Q: What does r²SCAN+U+rVV10 give for VRb2Cl6 (I4/mmm)?
A: The density is 3.07 g/cm³ and the energy above competing phases is -52 meV/atom.

Task: estimate the r2SCAN meta-GGA result for TcMnF6 (P4_2nm).
Answer: density 3.94 g/cm³ and cohesive energy 4.47 eV/atom

Task: estimate the DFT (PBE) result for NiMgLa2O6 (P2_1/c).
Answer: density 6.44 g/cm³, energy above competing phases -44 meV/atom and cohesive energy 5.86 eV/atom

Task: estimate the DFT (PBE) result for GaV12 (I4/m).
Answer: density 6.42 g/cm³, energy above competing phases 1 meV/atom, cohesive energy 5.22 eV/atom and states at Fermi level 1.39 per eV per atom

Q: What does r2SCAN meta-GGA give for Pb(BF4)2 (C2)?
A: The density is 3.91 g/cm³ and the cohesive energy is 4.99 eV/atom.

Task: estimate the r²SCAN+U result for U3Ag4O10 (Cmmm).
Answer: density 7.79 g/cm³ and states at Fermi level 0.043 per eV per atom

Task: estimate the r²SCAN+rVV10 result for Ba3As4O12Br2 (P-3).
Answer: density 4.86 g/cm³, energy above competing phases 24 meV/atom and cohesive energy 4.71 eV/atom

Q: What does r²SCAN+rVV10 give for KHSO4·H2O (P1)?
A: The density is 2.04 g/cm³, the energy above competing phases is 39 meV/atom and the cohesive energy is 4.00 eV/atom.

Q: What does r2SCAN meta-GGA give for Ni2Fe4K3As6 (C2/m)?
A: The density is 4.85 g/cm³, the cohesive energy is 3.58 eV/atom and the states at Fermi level is 0.41 per eV per atom.

Q: What does DFT (PBE) give for SnMnFe2 (Cmcm)?
A: The density is 8.40 g/cm³, the energy above competing phases is 80 meV/atom, the cohesive energy is 4.15 eV/atom and the states at Fermi level is 0.58 per eV per atom.

Q: What does r²SCAN+U give for MnCs3F5 (P4/mmm)?
A: The density is 4.72 g/cm³ and the energy above competing phases is 3 meV/atom.

Q: What does r²SCAN+rVV10 give for ordered Mg0.75Cd0.25S (Pmmm)?
A: The density is 3.57 g/cm³, the energy above competing phases is 28 meV/atom and the cohesive energy is 3.83 eV/atom.

Q: What does r2SCAN meta-GGA give for MnCoRb2S4 (C2)?
A: The density is 3.22 g/cm³, the energy above competing phases is -2 meV/atom and the cohesive energy is 3.68 eV/atom.

Q: What does DFT (PBE) give for CuF3 (P6_322)?
A: The density is 4.46 g/cm³, the energy above competing phases is 28 meV/atom and the cohesive energy is 3.08 eV/atom.

Q: What does r2SCAN meta-GGA give for Cu2ReTi2 (I4/mmm)?
A: The density is 9.74 g/cm³, the cohesive energy is 5.27 eV/atom and the states at Fermi level is 0.41 per eV per atom.

Task: estimate the r²SCAN+U result for Mn5Cs9F24 (P4/mmm).
Answer: density 4.34 g/cm³ and energy above competing phases 24 meV/atom